Simulation summary

We ran r²SCAN+rVV10 on SbSe2 (space group C2/m) (no spin) and found that its formation energy is -0.23 eV per atom.